Simulation summary

- YSc₃O₆ (Ia-3, No. 206): GW (G0W0@r2SCAN) theoretical VBM–CBM gap 6.25 eV
- LiPbRhF₆ (P-31c, No. 163): HSE06 theoretical VBM–CBM gap 3.99 eV
- PbSn₂Br₆ (R-3m, No. 166): HSE06 theoretical VBM–CBM gap 2.70 eV
- CuMgSi₄O₁₀ (P4/ncc, No. 130): HSE06 theoretical VBM–CBM gap 4.48 eV
- PrSc3(BO3)4 (C2/c): HSE06 (remark: 4f levels left out) theoretical VBM–CBM gap 6.45 eV
- Sr₂PdO₃ (Immm, No. 71): HSE06 theoretical VBM–CBM gap 2.04 eV
- Ca₃YTi₄O₁₂ (Pm, No. 6): HSE06 theoretical VBM–CBM gap 0.00 eV
- LiAgOsBr6 (P-31c): HSE06 theoretical VBM–CBM gap 1.14 eV
- Ba₂Mg₇F₁₈ (P-1, No. 2): HSE06 theoretical VBM–CBM gap 9.63 eV
- CsNa₂Cu₂Cl₆ (P-1, No. 2): r2SCAN+rVV10 theoretical VBM–CBM gap 0.00 eV
- HfZrN₂I₂ (Pmm2, No. 25): HSE06 theoretical VBM–CBM gap 2.38 eV
- Ba₄FeTi₂O₁₀ (Cmce, No. 64): HSE06 theoretical VBM–CBM gap 3.28 eV